Calculated properties

We ran r2SCAN meta-GGA on CuAuGa4 (P4/mmm) and found that its heat of formation is -0.2 eV/atom.

When tin ditelluride (SnTe$_{2}$) (P2$_{1}$/m) is calculated with r²SCAN+rVV10, the principal component of the electric field gradient at the tin site is 7.48 ×10²¹ V/m² and the tin electric field gradient (EFG) asymmetry parameter is 0.53.

We ran r²SCAN+rVV10 on CuC10O2N2H8S2 (P-1) and found that its stiffness coefficient c$_{44}$ is 11.3 GPa, its stiffness coefficient c$_{55}$ is 8.6 GPa, its stiffness coefficient c$_{66}$ is 8.2 GPa, its stiffness coefficient c$_{14}$ is 0.9 GPa, its stiffness coefficient c$_{15}$ is 0.1 GPa and its stiffness coefficient c$_{16}$ is -0.2 GPa.

When the copper magnesium plutonium oxide CuMgPu2O8 (Cmmm) is calculated with r2SCAN meta-GGA, the N$_{v}$ at 300 K is 1.7e+20 per cm³, the E(VB) − E(VB−1) in the spin channel of the valence-band maximum is 0.04 eV and the energy spacing ΔE between the α- and β-spin valence-band tops is 0.55 eV.

When Ba$_{2}$PoO (P4/nmm) is calculated with r²SCAN+rVV10, the electron density-of-states effective mass is 0.41 m₀, the effective density of states in the conduction band at 300 K is 6.7e+18 per cm³, the energy difference between the first and second conduction bands is 0.63 eV, the effective hole mass is 0.87 m₀, the effective hole mass for density of states calculations is 2.0 m₀ and the N$_{v}$ at 300 K is 6.9e+19 per cm³.

We ran r²SCAN+rVV10 on C$_{7}$H$_{4}$CdN$_{4}$O$_{3}$ (P2$_{1}$/c) and found that its hole effective mass m$_{h}$* at 11° to the [101] axis is 24 m₀ and its hole effective mass along b is 25 m₀.

When Ir$_{4}$Hf$_{3}$Sc (Pmmm) is calculated with r2SCAN meta-GGA, the plasma energy is 5.26 eV, the v$_{F}$,rms is 5.16 ×10⁵ m/s, the λ × ρ$_{0}$ is 10.3 ×10⁻¹⁶ Ω m², the plasma frequency along the direction where it is lowest is 3.99 eV, the maximum Drude plasma frequency is 7.08 eV and the ρλ product along the best axis is 5.78 ×10⁻¹⁶ Ω m².

When Pt$_{2}$Rh$_{7}$La$_{3}$ (R$\bar{3}$m) is calculated with r2SCAN meta-GGA, the La 5d orbital occupancy per atom is 2.1, the normalized first moment of the occupied La 5d projected density of states about E$_{F}$ is -2.56 eV, the La 4f orbital occupancy per atom is 0.2, the normalized first moment of the occupied La 4f projected density of states about E$_{F}$ is -1.74 eV, the Rh 4d orbital occupancy per atom is 8.2 and the normalized first moment of the occupied Rh 4d projected density of states about E$_{F}$ is -2.30 eV.

We ran r2SCAN meta-GGA on IrLi$_{6}$CsO$_{6}$ (R$\bar{3}$m) and found that its net magnetization is 0.0 μB/atom.

When GaAg$_{2}$Sc (P6$_{3}$/mmc) is calculated with r2SCAN meta-GGA, the spectral position of the reflectivity minimum is 400 nm and the reflectance at the local minimum of the reflection spectrum is 48 %.

We ran r2SCAN meta-GGA on Rh$_{5}$MgY$_{2}$Si$_{2}$ (P4/mbm) and found that its interband part of Im ε(ω) at a photon energy of 0.5 eV is 60, its interband part of Im ε(ω) at a photon energy of 0.75 eV is 42, its interband part of Im ε(ω) at a photon energy of 1 eV is 34, its interband part of Im ε(ω) at a photon energy of 1.25 eV is 28, its interband part of Im ε(ω) at a photon energy of 1.5 eV is 25 and its interband part of Im ε(ω) at a photon energy of 2 eV is 16.

When IrYSi$_{2}$ (Cmcm) is calculated with r2SCAN meta-GGA, the plasma energy is 5.10 eV, the v$_{F}$,rms is 6.62 ×10⁵ m/s, the λ × ρ$_{0}$ is 13.5 ×10⁻¹⁶ Ω m², the plasma frequency along the direction where it is lowest is 2.74 eV, the maximum Drude plasma frequency is 6.21 eV and the ρλ product along the best axis is 9.36 ×10⁻¹⁶ Ω m².

We ran r2SCAN meta-GGA on ZnCuPd$_{2}$ (P4/mmm) and found that its closest Pd–Cu contact distance is 2.60 Å and its closest Pd–Zn contact distance is 2.60 Å.

We ran r2SCAN meta-GGA on YZrCu (Cmcm) and found that its plasma energy is 3.24 eV, its v$_{F}$,rms is 3.51 ×10⁵ m/s, its λ × ρ$_{0}$ is 18.7 ×10⁻¹⁶ Ω m², its plasma frequency along the direction where it is lowest is 1.91 eV, its maximum Drude plasma frequency is 4.01 eV and its ρλ product along the best axis is 13.2 ×10⁻¹⁶ Ω m².

When NiHfY (P4/nmm) is calculated with r2SCAN meta-GGA, the interband part of Im ε(ω) at a photon energy of 0.5 eV is 36, the interband part of Im ε(ω) at a photon energy of 0.75 eV is 17, the interband part of Im ε(ω) at a photon energy of 1 eV is 16, the interband part of Im ε(ω) at a photon energy of 1.25 eV is 20, the interband part of Im ε(ω) at a photon energy of 1.5 eV is 21 and the interband part of Im ε(ω) at a photon energy of 2 eV is 18.

We ran r²SCAN+rVV10 on Ca2RhIn (Cm) and found that its principal component of the electric field gradient at the rhodium site is -7.60 ×10²¹ V/m², its rhodium electric field gradient (EFG) asymmetry parameter is 0.03, its principal component of the electric field gradient at the indium site is -15.1 ×10²¹ V/m², its indium electric field gradient (EFG) asymmetry parameter is 0.90, its magnitude of C$_{Q}$(In) is 281 MHz and its highest nuclear quadrupole resonance frequency of indium is 43.6 MHz.

When MnAg$_{5}$Se$_{5}$ (C2/m) is calculated with r2SCAN meta-GGA, the N_4d(E$_{F}$) of Ag in states/(eV·Ag atom) is 0.15, the N_3d(E$_{F}$) of Mn in states/(eV·Mn atom) is 0.25 and the N_4p(E$_{F}$) of Se in states/(eV·Se atom) is 0.54.

When cubic K2TeBr6 (Fm-3m) is calculated with r²SCAN+rVV10, the bulk modulus K is 17 GPa.

We ran r2SCAN meta-GGA on Hf$_{2}$ON$_{2}$ (P1) and found that its effective electron mass at 12° to the [101] direction is 0.61 m₀, its effective electron mass at 12° to the [011] direction is 0.68 m₀ and its effective electron mass at 6° to the [110] direction is 0.93 m₀.

When CsBiSnSe4 (P21/m) is calculated with r²SCAN+rVV10, the closest Sn–Se contact distance is 2.48 Å, the closest Bi–Se contact distance is 2.83 Å and the closest Cs–Se contact distance is 3.42 Å.

We ran r²SCAN+rVV10 on SrSbS$_{2}$F (P$\bar{1}$) and found that its stiffness coefficient c$_{45}$ is -1.2 GPa, its stiffness coefficient c$_{46}$ is 1.1 GPa and its stiffness coefficient c$_{56}$ is 0.3 GPa.

When La6TcI10 (P-1) is calculated with r²SCAN+rVV10, the net magnetization is 0.0 μB/atom.

We ran r²SCAN+U+rVV10 on V$_{2}$LiCs$_{3}$Cl$_{9}$ (C2/m) and found that its electron density-of-states effective mass is 9.4 m₀, its effective density of states in the conduction band at 300 K is 7.2e+20 per cm³, its E(next same-spin CB) − E(lowest CB) is 1.96 eV, its effective hole mass is 10 m₀, its effective hole mass for density of states calculations is 7.3 m₀ and its N$_{v}$ at 300 K is 4.9e+20 per cm³.

When Al$_{3}$Au$_{4}$Y$_{2}$ (Cmce) is calculated with r2SCAN meta-GGA, the volume-normalized absorption cross section of a small nanosphere in water (400–700 nm) is 21 μm²/μm³ and the volume-normalized absorption cross section of a small nanosphere in water (700–1350 nm) is 3.9 μm²/μm³.